First-principles data

[r2SCAN+rVV10] Y2C (P-3m1): reflectance (450 nm) = 30 %, reflectance (550 nm) = 33 %, reflectance (633 nm) = 30 %, reflectance (650 nm) = 31 %
[r2SCAN meta-GGA] Y3LuS4 (C2/m, monoclinic): reflectance (450 nm) = 45 %, reflectance (550 nm) = 79 %, reflectance (633 nm) = 87 %, reflectance (650 nm) = 88 %
[r2SCAN meta-GGA] La3Au4Ge4 (Immm): reflectance (450 nm) = 45 %, reflectance (550 nm) = 47 %, reflectance (633 nm) = 49 %, reflectance (650 nm) = 49 %
[r2SCAN meta-GGA] InRh6Zr5 (Immm, orthorhombic): reflectance (450 nm) = 43 %, reflectance (550 nm) = 42 %, reflectance (633 nm) = 47 %, reflectance (650 nm) = 48 %
[r2SCAN+rVV10] LaSrTeSe (R3m, rhombohedral): reflectance (450 nm) = 16 %, reflectance (550 nm) = 12 %, reflectance (633 nm) = 13 %, reflectance (650 nm) = 14 %
[r2SCAN meta-GGA] La2Pd3Ge (Fmmm): reflectance (450 nm) = 47 %, reflectance (550 nm) = 44 %, reflectance (633 nm) = 50 %, reflectance (650 nm) = 51 %
[r2SCAN meta-GGA] ZnAuMgCa (F-43m, cubic): reflectance (450 nm) = 72 %, reflectance (550 nm) = 85 %, reflectance (633 nm) = 87 %, reflectance (650 nm) = 88 %
[r2SCAN meta-GGA] tetragonal Mo2B (I4/mcm, tetragonal): reflectance (450 nm) = 52 %, reflectance (550 nm) = 56 %, reflectance (633 nm) = 55 %, reflectance (650 nm) = 55 %
[r2SCAN meta-GGA] ScZrZn4 (F-43m): reflectance (450 nm) = 42 %, reflectance (550 nm) = 56 %, reflectance (633 nm) = 63 %, reflectance (650 nm) = 64 %
[r2SCAN meta-GGA] Al3Ga3Nb2 (P-4m2, tetragonal): reflectance (450 nm) = 53 %, reflectance (550 nm) = 51 %, reflectance (633 nm) = 52 %, reflectance (650 nm) = 52 %
[r2SCAN meta-GGA] Pt7YSb2 (I4/mmm, tetragonal): reflectance (450 nm) = 57 %, reflectance (550 nm) = 60 %, reflectance (633 nm) = 58 %, reflectance (650 nm) = 57 %
[r2SCAN meta-GGA] InZn8 (I4/mmm, tetragonal): reflectance (450 nm) = 77 %, reflectance (550 nm) = 83 %, reflectance (633 nm) = 97 %, reflectance (650 nm) = 97 %